First-principles data

Mg4ZrSiO8 in C2/m was studied in PBEsol, where its theoretical band-gap energy equals 3.1 eV. hexagonal ordered W0.5Mo0.5O2 in P-6m2 was studied in PBE, where its theoretical band-gap energy equals 0.4 eV.